* MgCd2ZnO4(010) in C2/m, 6.3-Å-thick slab: HSE06 calculated bandgap energy 1.44 eV
* Y2Ag2Te3Se in P-3m1: HSE06 calculated bandgap energy 1.27 eV
* CaUO4 in R-3m: HISS+SOC calculated bandgap energy 4.38 eV
* Y3ScAg2 in P4/mmm, (101) surface, 17.0 Å film: HSE06 calculated bandgap energy 0.00 eV